Simulation summary

* TiBiSe<sub>2</sub> (11-20) surface [P-6m2, hexagonal], 7.0 Å thick film: DFT (PBEsol) surface energy 0.65 J/m2
* TiAl8 [I4/mmm], (100) surface, 8.6 Å film: WC (remark: doubtful: it includes the strain energy of another functional's geometry) surface energy 1.09 J/m2
* NiAl<sub>2</sub> (1 0 0) surface [C2/m, monoclinic], 19.2 Å thick film: EAM (force field) surface energy 1.26 J/m2
* Co<sub>2</sub>NiGa<sub>3</sub> (10-10) surface [P-3m1, trigonal], 10.5 Å thick film: SevenNet-0 (machine-learned potential) surface energy 1.37 J/m2
* Bi<sub>2</sub>O<sub>3</sub> (0 1 0) surface [Pbcn, orthorhombic], 7.8 Å thick film: DFT (PBEsol) surface energy 0.27 J/m2
* RuNi2Cu2 [R-3m], (10-11) surface, 4.4 Å film: rev-vdW-DF2 (remark: doubtful: it includes the strain energy of another functional's geometry) surface energy 2.40 J/m2
* Ag<sub>3</sub>Ga<sub>2</sub> (0001) surface [R-3, rhombohedral], 10.7 Å thick film: PET-MAD-S 1.6 (machine-learned potential) surface energy 0.61 J/m2
* Cs2SnCl4Br2 [I4/mmm], (100) surface, 7.5 Å film: DFT (r2SCAN) surface energy 0.11 J/m2
* ordered In<sub>0.25</sub>Ga<sub>0.75</sub>P<sub>0.5</sub>As<sub>0.5</sub> (0 1 0) surface [Cm, monoclinic], 6.0 Å thick film: DFT (PBEsol) surface energy 0.76 J/m2
* LaPd<sub>2</sub>Sn<sub>2</sub> (1 1 0) surface [C2/m, monoclinic], 13.0 Å thick film: vdW-DF-C09 surface energy 1.34 J/m2
* Mg5IrPd4 [P4/mmm], (101) surface, 9.3 Å film: DFT (PBEsol) surface energy 1.80 J/m2
* Pt<sub>3</sub>Ni<sub>7</sub> (1 1 0) surface [Pmm2, orthorhombic], 8.4 Å thick film: EAM (force field) surface energy 2.05 J/m2